DFT results

TiO2, (110) film, about 10 Å thick; GGA-PBE; calculated smallest direct gap: 1.348 eV
Sb2Se2Te [R-3m, no. 166]; PBE+D3; calculated smallest direct gap: 0.236 eV
BiSb3Se2Te4 [Pm, no. 6], nanosheet, layer number N = 1; HSE06@PBE; calculated smallest direct gap: 1.361 eV
(10-10) CaMgS2 surface [R-3m, no. 166], d_slab = 5.6 Å; HSEsol; calculated smallest direct gap: 2.991 eV
HfZrO4 [Pmmn], (010) surface, 7.1 Å film; LAK; calculated smallest direct gap: 4.137 eV
MgCdSe2 [P3m1], (11-20) surface, 6.5 Å film; HSE06@PBE; calculated smallest direct gap: 2.968 eV
(100) ordered PbSe0.6Te0.4 surface [C2/m, no. 12], d_slab = 6.5 Å; GLLB-SC; calculated smallest direct gap: 1.361 eV
(001) BiZn surface [Pbca, no. 61], d_slab = 8.2 Å; LDA (remark: doubtful: the gap is so narrow that the bands may be crossed or inverted); calculated smallest direct gap: 0.104 eV
(11-20) Al2GaNP2 surface [P3m1, no. 156], d_slab = 3.6 Å; GGA-PBEsol; calculated smallest direct gap: 1.806 eV
(010) ordered Ga0.5Al0.5N surface [Pmc21, no. 26], d_slab = 16.3 Å; PBE0@PBE; calculated smallest direct gap: 4.461 eV
(010) ordered Sb2Se1.5Te1.5 surface [C2/m, no. 12], d_slab = 8.3 Å; HSE06; calculated smallest direct gap: 1.668 eV
Tl3AsSe3 [R3m], (11-20) surface, 9.7 Å film; HSE06@PBE; calculated smallest direct gap: 1.598 eV [observed: bulk Tl3AsSe3 (R3m): band gap = 1.3 eV]